Simulation summary

formula; case; functional; remark; result
mixed-dimer GaP(001)-(2×4) surface, otherwise clean; "reaction AsH3(g) + Cl* → AsH2* + HCl(g) (exchange with a surface group; the molecule's H atom bonds to the surface group's Cl atom, and the rest of the molecule stays on the surface) at a surface Ga atom, a neighbouring P bears H, 2.36 nm² cell"; r2SCAN+rVV10; its k-points omit Γ, so the gap may be too wide; "highest occupied level of the slab (before the step, relative to vacuum) -5.22 eV; lowest unoccupied level of the slab (before the step, relative to vacuum) -3.76 eV; highest occupied level of the slab (after the step, with any gaseous product gone, relative to vacuum) -5.01 eV; lowest unoccupied level of the slab (after the step, with any gaseous product gone, relative to vacuum) -3.56 eV"
P substituted on the Si site at the CoSi2 (fluorite) Σ3 (112)[1-10] symmetric tilt boundary; 0.96 solute atoms per nm²; r²SCAN; "not checked against measurements; the solute's site lies off the boundary plane"; segregation energy from the same sort of site in bulk CoSi2 (negative if bound) (most stable site) -0.02 eV